formula & symmetry & case & functional & remark & result \\
\hline
NbSi2 & P6222 & Cu on Si's site & r2SCAN & not checked against measurements & formation energy relative to the most stable Cu site in the extreme Nb-rich limit, where a native defect has zero formation energy 0.00 eV; formation energy relative to the most stable Cu site in the extreme Si-rich limit, where a native defect has zero formation energy 2.43 eV; formation energy relative to the most stable Cu site, at the midpoint of the chemical potential range 0.00 eV \\
adsorbed Mo monomer on C-modified Ru(0001) (¼ ML C) & - & - & PBEsol & not checked against measurements; the added element's arrangement is assumed & Ed (hopping, easiest direction) 0.582 eV \\
clean (-111) face of HfO2 in the monoclinic phase & - & surface Hf atom (bonded to 6 O, and to F of the adsorbate; 1.0 Å below the adsorbate-free surface's top heavy atom; one of 2 alike) beside the adsorbed product of the step MoF6 → MoF5* + F*, coverage 0.76 per nm² & r2SCAN ΔSCF on r2SCAN+rVV10 geometries & its lab check passed, but had no case like this; the product may have lower forms; less sure for a transition metal in a compound & XPS chemical shift of Hf 4f7/2 from the substrate component 0.46 eV; Hf 4f7/2 BE shift from the substrate line (initial-state part only) 0.34 eV; final-state (screening) contribution to the Hf 4f7/2 binding energy shift from the substrate line 0.12 eV \\
gaseous Zn(OEt)2 & - & name: diethoxozinc & ωB97M-V//ωB97X-D3(BJ) & - & change in cation energy upon geometry optimization from the neutral structure -0.35 eV \\
MoCl5 on β-Mo2N(001) with both Mo and N atoms in the terminating layer & - & - & RPBE//rev-vdW-DF2 & the same calculation in rev-vdW-DF2 missed its lab check & adsorption energy ΔE_ads (exothermic negative) -4.72 eV; E_form (ref. Mo(s), HCl(g), H2(g)) -5.21 eV \\
interstitial F at the Si-terminated CoSi2(111) ∥ N-terminated WC-prototype TaN(0001) coincidence interface & - & one solute atom per 0.86 nm², matched at 7:12 surface cells, rotated by 10.9°, TaN strained by -2.2% and -2.2% & r2SCAN & not checked against measurements; an idealized interface, with no sites tried inside the TaN; a lower structure may exist; the clean interface may be only metastable; the fracture surfaces are metastable; the conductor would break within itself first & EFS^seg, bulk CoSi2 interstitial site to CoSi2 fracture surface (negative if bound) -4.40 eV \\
NH2/NH-terminated amorphous Si3N4 (4.3 NH2/nm², 4.3 NH/nm²) & - & reaction [C5H7O2]* + HfCpCl3 → Cl* + [C5H7O2]Hf(C5H5)Cl2 (HfCpCl3 = trichloro(cyclopentadienyl)hafnium) at a full inhibitor layer of acetylacetone (enol) (bound by Hacac + NH2* → C5H7O2* + NH3; 3.4 per nm²), less one molecule per cell,, 1.16 nm² cell, gas at 10 Pa & transition-state theory on ωB97M-V//r2SCAN+rVV10 & not checked against measurements; its edge-sharing tetrahedra may be unusually reactive; one patch of a glass that a learned potential made; the slab has a lower form; with estimated vibrations & common logarithm of the net per-site reaction rate in s⁻¹ at 150 °C, competition from other reactions ignored -18.0; common logarithm of the net per-site reaction rate in s⁻¹ at 250 °C, competition from other reactions ignored -15.3; common logarithm of the net per-site reaction rate in s⁻¹ at 350 °C, competition from other reactions ignored -13.4 \\
the gas-phase ion-pair formation e⁻ + CrO2HEt → CrO2Et⁺ + H⁻ + e⁻ & - & - & B2GP-PLYP-D3(BJ)//ωB97X-D3(BJ) & not checked against measurements & Eth (thermochemical, 0 K) 10.69 eV \\
gaseous TaHF3 & - & name: trifluorohydridotantalum & ωB97X-D3(BJ) & - & largest F–Ta–H bond angle 122 deg \\
a-InGaZnO (In:Ga:Zn = 1:2:1) & - & In atom (bonded to 5 O at 2.05 to 2.18 Å), defect-free, quenched sample 4 & LAK on r2SCAN geometries & such values missed their lab check, which had only other elements; a learned potential made the glass; the sign means little, as η is near 1 & quadrupole coupling constant C_Q of ¹¹⁵In -102 MHz \\
W2C & P-31m & interstitial Ni & optB86b-vdW on r2SCAN geometries & not checked against measurements & solution energy of Ni relative to bulk Ni 2.18 eV \\
the gas-phase dissociative electron attachment e⁻ + YCl → Y + Cl⁻ & - & - & ωB97M-V//ωB97X-D3(BJ) & not checked against measurements; an atom's spin-orbit lowering may be too small & Eth (thermochemical, 0 K) 1.63 eV \\